Computed values

We ran GGA-PBEsol on zirconium zinc nitride (Zr3Zn3N) (Fd-3m) and found that its density of states within about 0.4 eV of the Fermi level is 0.647 states/eV per atom.

When a substitutional Mn impurity at the Co site (Mn_Co) (site 2 of 2) in Co4Pt5Ni intermetallic (P4/mmm) (x_Mn = 12.5%) is calculated with LDA, the density of states within about 0.4 eV of the Fermi level is 1.369 states/eV per atom, the spin polarisation near the Fermi level is -32.66 %, the net spin moment of the cell is 20.57 μB and the largest spin moment on one atom is 3.273 μB.

When a substitutional Cl impurity at the N site (Cl_N) (next to 3 Mo and 3 V) in vanadium molybdenum nitride (V3Mo5N8) (P-3m1) (1 in every 16 substituted) is calculated with OFR2, the density of states within about 0.4 eV of the Fermi level is 0.447 states/eV per atom.

We ran SOGGA11 on a substitutional Eu impurity at the Sr site (Eu_Sr) (next to 12 Rh and 6 Zn) in Sr2Rh5Zn5 intermetallic (Pmmm) (1 in every 4 substituted) and found that its density of states within about 0.4 eV of the Fermi level is 0.918 states/eV per atom, its spin polarisation near the Fermi level is 35.63 %, its net spin moment of the cell is 6.679 μB and its largest spin moment on one atom is 6.373 μB.

When a substitutional Sc impurity at the Nb site (Sc_Nb) in NbPt6In intermetallic (P4/mmm) (1 in every 4 substituted) is calculated with HSE, the density of states within about 0.4 eV of the Fermi level is 0.315 states/eV per atom.

When a neutral S vacancy (site 1 of 6) in Ge3Bi2S6 (R3m) (33-atom cell) is calculated with HSE, the density of states within about 0.4 eV of the Fermi level is 0.168 states/eV per atom.

When a neutral vacancy on the Ca sublattice (V_Ca) (site 1 of 2) in Ca8As5S (I-4) (cell size N_atoms = 28) is calculated with HSE, the density of states within about 0.4 eV of the Fermi level is 0.001 states/eV per atom.

When manganese germanide (Mn2Ge) (P6_3/mmc) is calculated with r²SCAN, the density of states within about 0.4 eV of the Fermi level is 0.549 states/eV per atom, the spin polarisation near the Fermi level is -20.27 % and the largest spin moment on one atom is 3.438 μB.

We ran LDA on palladium cobalt antimonide (PdCoSb4) (P2_1/c) and found that its density of states within about 0.4 eV of the Fermi level is 0.515 states/eV per atom.

We ran vdW-DF-cx on a neutral vacancy on the Si sublattice (V_Si) in barium gold gallium silicide (BaAu2GaSi) (P4/nmm) (cell size N_atoms = 30) and found that its density of states within about 0.4 eV of the Fermi level is 0.439 states/eV per atom.

When a substitutional As impurity at the Si site (As_Si) in molybdenum iridium silicide (MoIrSi) (Pnma) (1 in every 8 substituted) is calculated with HISS, the density of states within about 0.4 eV of the Fermi level is 0.309 states/eV per atom.

We ran LDA on a neutral vacancy on the Ca sublattice (V_Ca) in CaPtPdGa2 intermetallic (I-4m2) (cell size N_atoms = 25) and found that its density of states within about 0.4 eV of the Fermi level is 0.473 states/eV per atom.

When SnTe (P-3m1) is calculated with r²SCAN+SOC, the density of states within about 0.4 eV of the Fermi level is 0.191 states/eV per atom.

When a neutral vacancy on the Nb sublattice (V_Nb) in TiNbGa6 intermetallic (P4/mmm) (cell size N_atoms = 32) is calculated with r²SCAN, the density of states within about 0.4 eV of the Fermi level is 0.277 states/eV per atom.

We ran r²SCAN+rVV10 on neutral antisite Fe on the Ti sublattice (Fe_Ti) in titanium iron rhodium boride (Ti2FeRh5B2) (P4/mbm) (cell size N_atoms = 40) and found that its density of states within about 0.4 eV of the Fermi level is 0.608 states/eV per atom, its spin polarisation near the Fermi level is -13.82 %, its net spin moment of the cell is 24.69 μB and its largest spin moment on one atom is 3.416 μB.

We ran HSE on Ba4Au3Zn intermetallic (Pmm2) and found that its density of states within about 0.4 eV of the Fermi level is 0.635 states/eV per atom.